Computed values

r2SCAN+rVV10 gives Tl$_2$GeSe$_2$S (space group C2/m, No. 12) a calculated direct band gap of 1.73 eV and a calculated band gap with SOC of 1.33 eV.
r2SCAN gives NbY$_2$KO$_6$ (space group C2/m, No. 12) an oxygen 2p occupation number per atom of 4.9 and a centroid of the occupied O 2p PDOS (E$_{VBM}$ = 0) of -1.93 eV.
r2SCAN+rVV10 gives C$_4$H$_4$N$_4$O$_2$ (space group Pccn, No. 56) a nearest-neighbour H–N distance of 1.02 Å, a nearest-neighbour C–H distance of 1.08 Å, a nearest-neighbour O–N distance of 1.23 Å, a nearest-neighbour C–N distance of 1.32 Å and a shortest C–C bond length of 1.39 Å.
r2SCAN gives LaIn5Al (space group P4/mmm) a mean La Bader volume of 23.7 Å³, a mean In Bader volume of 28.8 Å³ and a mean Al Bader volume of 16.4 Å³.
r2SCAN+rVV10 predicts that TcRb$_2$Cl$_6$ (space group I4/mmm, No. 139) has a mean combined spin moment of each Tc atom and the polarization it induces of 3 Bohr magnetons.
r2SCAN+rVV10 predicts that Sc$_5$AsTe$_5$ (space group C2/m, No. 12) has an unscreened Drude plasma frequency ħω_p of 3.07 eV, a smallest eigenvalue of the unscreened plasma frequency tensor of 2.68 eV, a position of the lowest plasmon resonance of 1.01 eV, a photon-energy span of the clear window above the plasmon of 0.00 eV, an absorptance averaged over the solar spectrum in the opaque limit of 65 % and a light transmittance τ$_v$ of a 10 nm layer of 43 %.
r2SCAN+rVV10 predicts that Cs4In2S5 (space group P-1) has a ΔE(VB1–VB2) of 0.08 eV.
r2SCAN gives GaNb$_4$Si (space group P4/mcc, No. 124) a Ga quadrupolar coupling magnitude of 26.9 MHz, a max. NQR freq. (Ga) of 13.5 MHz, a silicon electric field gradient (V$_{zz}$) of 4.44 ×10²¹ V/m² and a Si quadrupolar asymmetry parameter η$_Q$ of 0.00.
r2SCAN gives Pt$_3$MnSr$_2$As$_4$ (space group P$\bar{4}$m2, No. 115) an average Bader charge of Sr of 1.44 e, an average Bader charge of Mn of 0.83 e, an average Bader charge of Pt of -0.81 e and an average Bader charge of As of -0.32 e.
r2SCAN gives AuPt$_2$ (space group P$\bar{3}$m1, No. 164) a formation energy of 0.04 eV atom⁻¹.
HSE06 predicts that InLaOSe$_2$ (space group Aem2, No. 39) has a calculated direct band gap of 1.86 eV, a calculated band gap with SOC of 1.70 eV and a calculated direct band gap with SOC of 1.71 eV.
r2SCAN predicts that Zn$_5$Cu$_7$Sr (space group Imm2, No. 44) has a CIE L* of 89, an a* of 1, a b* (CIELAB color) of 10 and a CIELAB chroma C* of 10.
r2SCAN predicts that Ir$_4$RhY$_2$Ge$_3$ (space group P$\bar{4}$m2, No. 115) has a reflectance at 450 nm of 50 %, a reflectance at 550 nm of 51 %, a reflectance at 633 nm of 53 % and a reflectance at 650 nm of 55 %.
r2SCAN gives NiTi$_6$S$_2$ (space group P$\bar{6}$2m, No. 189) a nickel electric field gradient (V$_{zz}$) of 3.59 ×10²¹ V/m², a Ni quadrupolar asymmetry parameter η$_Q$ of 0.00, a Ni quadrupolar coupling magnitude of 14.0 MHz, a max. NQR freq. (Ni) of 7.02 MHz, a sulfur electric field gradient (V$_{zz}$) of -1.35 ×10²¹ V/m² and a S quadrupolar asymmetry parameter η$_Q$ of 0.00.
r2SCAN predicts that Y3Mg3IrCuAl (space group P-6) has a worst-axis resistivity scaling figure of merit ρ$_0$ × λ of 28.7 ×10⁻¹⁶ Ω m².
r2SCAN+rVV10 predicts that C$_{15}$H$_{13}$N$_3$ (space group P$\bar{1}$, No. 2) has an effective mass of holes in the [01$\bar{1}$] direction of 16 m₀.
In the lab, CaSnO3 (orthorhombic perovskite) shows a band gap of 4.4 eV. HSE06 predicts that CaSnO3 (space group C2/c) has a calculated band gap of 4.00 eV.
r2SCAN+rVV10 predicts that TeI$_3$Br (space group Pmn2$_1$, No. 31) has a convex hull distance ΔE$_{hull}$ of 54 meV/atom, a cohesive energy of the solid of 1.81 eV atom⁻¹, a mass density of 4.73 g cm⁻³ and a formation energy per atom including spin-orbit coupling of -0.140 eV atom⁻¹.
r2SCAN predicts that Ba3ScSn2O9 (space group P-3m1) has a Ba 5d partial density of states at the Fermi level per eV per Ba atom of 0.033, a Sc 3d partial density of states at the Fermi level per eV per Sc atom of 0.013, a Sn 5s partial density of states at the Fermi level per eV per Sn atom of 0.00, a Sn 5p partial density of states at the Fermi level per eV per Sn atom of 0.010 and an O 2p partial density of states at the Fermi level per eV per O atom of 0.66.
r2SCAN predicts that CrSr$_3$N$_4$ (space group Pbca, No. 61) has a dE_g/dP of 23.6 meV/GPa, a calculated V(dE_g/dV) of -1.67 eV, a calculated direct-gap volume deformation potential a$_V$ of -1.80 eV and an inverse volume compressibility of 70.8 GPa.
r2SCAN gives Ir$_3$Mg (space group Cmmm, No. 65) a mean Mg Bader volume of 4.8 Å³ and a mean Ir Bader volume of 17.6 Å³.
r2SCAN predicts that AlZn$_6$AgSr$_2$ (space group C2/m, No. 12) has a CIE L* of 85, an a* of 0.00, a b* (CIELAB color) of 2 and a CIELAB chroma C* of 2.
r2SCAN predicts that Al$_5$Rh$_2$Y (space group Immm, No. 71) has an interband part of Im ε(ω) at a photon energy of 0.5 eV of 59, an interband part of Im ε(ω) at a photon energy of 0.75 eV of 40, an interband part of Im ε(ω) at a photon energy of 1 eV of 37, an interband part of Im ε(ω) at a photon energy of 1.25 eV of 35, an interband part of Im ε(ω) at a photon energy of 1.5 eV of 20 and an interband part of Im ε(ω) at a photon energy of 2 eV of 17.
r2SCAN predicts that Ba$_4$TlSbO$_8$ (space group Cmmm, No. 65) has a thallium 6s occupation number per atom of 0.8, a centroid of the occupied Tl 6s PDOS (E$_{VBM}$ = 0) of -5.13 eV, a thallium 6p occupation number per atom of 0.7, a centroid of the occupied Tl 6p PDOS (E$_{VBM}$ = 0) of -3.21 eV, a barium 5p occupation number per atom of 5.9 and a centroid of the occupied Ba 5p PDOS (E$_{VBM}$ = 0) of -10.94 eV.
r2SCAN+rVV10 predicts that Cs$_3$P$_2$ (space group C2/c, No. 15) has a P 3p partial density of states at the Fermi level per eV per P atom of 0.82.
r2SCAN predicts that Tl$_2$Mg(SO$_4$)$_2$·6H$_2$O (space group P2$_1$/c, No. 14) has a nearest-neighbour H–O distance of 0.98 Å, a nearest-neighbour S–O distance of 1.48 Å, a nearest-neighbour Mg–O distance of 2.04 Å and a nearest-neighbour Tl–O distance of 2.77 Å.
HSE06 gives ReAg$_2$CsBr$_8$ (space group P$\bar{1}$, No. 2) a calculated band gap of 0.00 eV.
r2SCAN + SOC predicts that MnMgF$_4$ (space group Cmmm, No. 65) has a MAE per unit volume of 0.19 MJ/m³, a magnetocrystalline energy of 0.085 meV per magnetic atom, an anisotropy field of 0.58 T, a dimensionless magnetic hardness (κ) of 0.60, a theoretical maximum energy product of 130 kJ/m³ and a magnetization due to electron spin of 0.81 T.
r2SCAN predicts that RhTbGe (space group Pnma, No. 62) has an average Bader charge of Tb of 1.55 e, an average Bader charge of Rh of -1.03 e and an average Bader charge of Ge of -0.53 e.
r2SCAN predicts that HfMo3 (space group Immm) has an ε′(633 nm) of -5.3 and an imaginary part of the dielectric function at 633 nm of 33.
r2SCAN+rVV10 predicts that CeSCl (space group P2$_1$/c, No. 14) has a net magnetic moment μ of 0.33 μ_B/atom.
HSE06 predicts that ZrBa$_2$OSe$_3$ (space group Immm, No. 71) has a calculated direct band gap of 1.71 eV and a calculated band gap with SOC of 1.66 eV.